Calculated properties

tetragonal Ti₄GaSi in I422, #97 by HSE06 → K0 144 GPa
monoclinic YScCu₄ in C2/m, #12 by r²SCAN → K0 86 GPa
cubic HfPtZn₂ in F4̄3m, #216 by MACE-MPA-0 (machine-learned potential) → K0 146 GPa
tetragonal BaIn₂Sb in P4mm, #99 by HISS → K0 31 GPa
trigonal Ba₃STe₂ in P3̄m1, #164 by PET-OMat-S (machine-learned potential) → K0 31 GPa
LaRhCo2 in R-3m by SevenNet-0 (machine-learned potential) → K0 104 GPa
InGa3Sb4 in P-4m2 by PBEsol → K0 49 GPa
tetragonal CdZn₂SSe₂ in I4̄m2, #119 by PET-OMAD-S (machine-learned potential) → K0 62 GPa
monoclinic La₂HfZn₃In₆ in C2/m, #12 by PET-MAD-S 1.6 (machine-learned potential) → K0 55 GPa
tetragonal NiPtCu₈ in P4/m, #83 by EAM (force field) → K0 140 GPa
trigonal MgBe₂N₂ in P3̄m1, #164 by PET-OMAD-S (machine-learned potential) → K0 190 GPa
tetragonal HgInGaTe₄ in I4̄, #82 by r²SCAN → K0 28 GPa
orthorhombic GaTaO₄ in Cmmm, #65 by PET-OMat-S (machine-learned potential) → K0 180 GPa
Mo3P in Pm-3n by HSE06 → K0 282 GPa
trigonal Co₃Ag₂Ni₃ in P3m1, #156 by PBEsol → K0 188 GPa
trigonal Na₂ThAs₂ in P3̄m1, #164 by LC-ωPBE → K0 52 GPa